Calculated properties

Compound, Symmetry, lab value, Method, Computed SOC-corrected band gap [eV]
orthorhombic TaRhPt, "Imm2, No. 44", -, r²SCAN, 0.00
PuRhH3, Pm-3m, -, r²SCAN, 0.00
monoclinic PdPt2Ga2, "C2/m, No. 12", -, r²SCAN, 0.00
orthorhombic Ca2RhIrGe2, "Ibam, No. 72", -, r²SCAN, 0.00
Rh2Pd2SbAs, P4mm, -, r²SCAN, 0.00
orthorhombic Nb5Ga2Sn, "Fmmm, No. 69", -, r²SCAN, 0.00
hexagonal Li2IrSi3, "P63/mmc, No. 194", "Li2IrSi3 (phase not stated): band gap = 0 eV (a metal, no gap)", r²SCAN, 0.00
Ir2In2Ga, Immm, -, r²SCAN, 0.00
YHgIn2, P4/mmm, -, r²SCAN, 0.00
tetragonal La14MgSn, "P4/mmm, No. 123", -, r²SCAN, 0.00
monoclinic YAu6Al, "C2/m, No. 12", -, r²SCAN, 0.00
rhombohedral Ba2Cu2IrO6, "R-3m, No. 166", -, r²SCAN, 0.00
BaAl2Sn2, P4/nmm, -, r²SCAN, 0.00
orthorhombic Ca2PuTe3, "Immm, No. 71", -, r²SCAN+rVV10, 0.00
tetragonal Cs6Au4H, "P4/mnc, No. 128", -, r²SCAN, 0.00
monoclinic Cs3PtP2, "C2/c, No. 15", -, HSE06, 0.00